compound  space group  method  result
Cr₂F₅  C2/c, #15  r2SCAN+U  CB effective mass me* at 25° from the a* direction 0.68 m_0; electron mass parallel to the b-axis 43 m_0
Cs2Ni3S4  P63/mmc  r2SCAN + SOC  valence-band spin splitting Δv 0.00 meV; spin-splitting parameter α of the valence band 0.00 eV Å; magnitude of the conduction-band spin splitting 0.00 meV; conduction-band spin-splitting coefficient α 0.00 eV Å
KGd(SO4)2·H2O  P21/c  r2SCAN meta-GGA  volume magnetization μ0M 0.43 T
Pt₂La₂O₅  P4₂/m, #84  r2SCAN shifted to the HSE06 gap  static index of refraction (electronic only) 2.49; high-frequency dielectric constant ε∞ 6.18; 589 nm refractive index 2.62; long-wavelength Δn 0.114; birefringence Δn at 589 nm 0.145; νd 14
Zr₂BeSrN₄  Cmcm, #63  r2SCAN + SOC  valence-band spin splitting Δv 0.00 meV; spin-splitting parameter α of the valence band 0.00 eV Å; magnitude of the conduction-band spin splitting 0.00 meV; conduction-band spin-splitting coefficient α 0.00 eV Å
IrRh₄Nb₅  P4/mmm, #123  r2SCAN meta-GGA  interband imaginary permittivity ε″ at 3 eV 21; interband imaginary permittivity ε″ at 5 eV 15
zircon-type VNdO₄  -  r2SCAN meta-GGA  K/G 2.98; longitudinal acoustic velocity 6.11 km s⁻¹; speed of sound (transverse waves) 2.94 km s⁻¹; average elastic wave velocity vm 3.31 km s⁻¹; characteristic Debye temperature Θ 404 K; κph,min 1.1 W/m·K
Dy2Pd2In  P4/mbm  r2SCAN meta-GGA  average volume per atom 21.7 Å^3/atom
VSn₂F₈  C2/m, #12  r2SCAN+U+rVV10  energy above the hull (EAH) 101 meV atom⁻¹; ρ 4.42 g cm⁻³; ΔEf with SOC -2.681 eV atom⁻¹
Ca2Rh2Al  Immm  r2SCAN meta-GGA  optical absorption per unit volume of a small spherical particle in water between 400 and 700 nm 19 μm²/μm³; optical absorption per unit volume of a small spherical particle in water between 700 and 1350 nm 7.6 μm²/μm³
Ag₄Sc₅La  P4/mmm, #123  r2SCAN meta-GGA  plasma energy 4.03 eV; √⟨v_F²⟩ 4.02 ×10⁵ m/s; figure of merit ρ0λ 12.8 ×10⁻¹⁶ Ω m²; ħω_p,min 2.61 eV; largest principal plasma frequency 4.57 eV; ρλ product along the best axis 10.1 ×10⁻¹⁶ Ω m²
Na4In3AsS8  R-3m  r2SCAN meta-GGA  in-plane (ab) hole effective mass 0.92 m_0; hole effective mass along [001] 5.8 m_0
P2S3  P21/c  r2SCAN+rVV10  C46 1.7 GPa
KP₂HS₆  C2/c, #15  HSE06 hybrid DFT  computed min. direct gap 3.34 eV; computed E_gap with SO coupling 3.24 eV
full-Heusler Fe2NbAl  Fm-3m  r2SCAN meta-GGA  average volume per atom 12.7 Å^3/atom
Pd₂MgLa  Pmmn, #59  r2SCAN meta-GGA  ρλ product along the least favorable axis 72.9 ×10⁻¹⁶ Ω m²
FePS3  P-1  r2SCAN+rVV10  magnetic moment 0.00 μB/atom
Sr₂As  Pnnm, #58  r2SCAN+rVV10  average volume per atom 40.8 Å^3/atom
Y₂SiO₇C  P1̄, #2  r2SCAN meta-GGA  CB effective mass me* at 39° from the a* direction 2.7 m_0; effective electron mass along a direction 42° from [010] 4.5 m_0; electron m* at 24° relative to the c axis 6.4 m_0
In₃IBrCl  P2₁/m, #11  r2SCAN+rVV10  energy above the hull (EAH) 14 meV atom⁻¹; energy of cohesion 2.77 eV atom⁻¹; ρ 5.02 g cm⁻³; ΔEf with SOC -0.733 eV atom⁻¹
K2Na4Be2O5  P42/mnm  r2SCAN meta-GGA  Be NQCC (absolute value) 1.58 MHz; highest Be NQR frequency 0.803 MHz
IrAsSe  P213  r2SCAN meta-GGA  K/G 1.51; longitudinal acoustic velocity 5.41 km s⁻¹; speed of sound (transverse waves) 3.20 km s⁻¹; average elastic wave velocity vm 3.55 km s⁻¹; characteristic Debye temperature Θ 405 K; κph,min 0.97 W/m·K
PrTi2Al20  Fd-3m  r2SCAN meta-GGA  DOS at EF 0.31 per eV per atom
NbZr₃Hf  P1̄, #2  r2SCAN meta-GGA  plasma energy 2.74 eV; √⟨v_F²⟩ 2.31 ×10⁵ m/s; figure of merit ρ0λ 16.6 ×10⁻¹⁶ Ω m²; ħω_p,min 2.41 eV; largest principal plasma frequency 3.05 eV; ρλ product along the best axis 14.3 ×10⁻¹⁶ Ω m²